First-principles data

N12 gives Cs4CrGeBr12 (R-3m, no. 166) (-1.5% [0001] uniaxial strain) a calculated band gap of 0.00 eV.
TASK gives AlSbSSe3 (P1, no. 1) (remark: doubtful) a hole mass (harmonic mean over directions) of 1.473 m_e.
GGA-PBEsol gives body-centered cubic Pb a density of 11.54 g/cm³, a mean distance to the nearest neighbour of 3.384 Å, a lattice constant a of 3.907 Å and a mean distance from the Pb site to its 8 nearest neighbours of 3.384 Å. Measurements on Pb (fcc, Fm-3m) find a density of 11.36 g/cm³.
MACE-MPA-0 (machine-learned potential) predicts that NiPt4Ag3 (P3m1) has a volume of 15.9 Å³/atom.
rev-vdW-DF2 gives Hf2NbTe6 (P-31m, no. 162) (P-31m site ordering, fraction of unlike pairs = 33%) a formation energy of -0.67 eV/atom.
BEEF-vdW predicts that Rb2NaMnH6 (P-3m1) has a lowest optical phonon at the zone centre (negative if imaginary) of 59.42 cm⁻¹.
DFT-LDA gives Ga4AlAs5 (I-4, no. 82) ((001)-plane biaxial strain: +1.5%) a volume of 22.5 Å³/atom.
SevenNet-l3i5 (machine-learned potential) predicts that ScTiTa2O8 (P2, no. 3) has a shear modulus (Hill average) of 66.38 GPa, a Young's modulus (Hill average) of 176.6 GPa, a Poisson's ratio (Hill average) of 0.330, a longitudinal speed of sound in a polycrystal of 6.172 km/s, a transverse speed of sound in a polycrystal of 3.108 km/s and an elastic Debye temperature of 456.6 K.
r2SCAN meta-GGA gives BaSBr (Immm, no. 71) a formation energy of -2.16 eV/atom.
r2SCAN meta-GGA predicts that BeAg2SnS4 (I-42m, no. 121) has a volume of 21.1 Å³/atom.
HSE06 hybrid DFT gives WGeO4 (P-421m, no. 113) a calculated smallest direct gap of 1.248 eV.
GGA-PBEsol predicts that ZnSnBi2 (Fm-3m) has a density of states within about 0.2 eV of the Fermi level of 0.607 states/eV per atom and a mean Fermi velocity of 8.534 10⁵ m/s.
mBEEF predicts that Ti3V2Hf3 (Immm, no. 71) (external pressure of 8 GPa) has a density of states within about 0.2 eV of the Fermi level of 1.659 states/eV per atom.
r2SCAN meta-GGA predicts that SnGaBO4 (Pnma, no. 62) has a hole mass (harmonic mean over directions) of 1.792 m_e.
rVV10 gives Hf3Te2 (I4/mmm, no. 139) ((001)-plane biaxial strain: +2.4%) a density of states within about 0.2 eV of the Fermi level of 0.628 states/eV per atom, an energy relative to the unstrained cell of 16.24 meV/atom and a mean in-plane stress, positive in tension of 4.188 GPa.
MGGAC predicts that Zn2VSe4 (I-4) has a density of states within about 0.2 eV of the Fermi level of 0.186 states/eV per atom, a spin polarisation near the Fermi level of 100 % and a largest spin moment on one atom of 1.228 μB.